Q: What does DFT (r2SCAN) give for ordered Sn-for-Si substitution (1 per 32 Si sites) in Si (No. 227) (neutral Si31Sn supercell, space group I-43m, (111)[11-2] shear, all other stress components relaxed)?
A: The distance between the Si-Sn neighbours that the load stretches most (at 38.5% shear strain) is 2.690 Å and the distance between the Si-Sn neighbours that the load stretches most (at 42% shear strain) is 2.727 Å.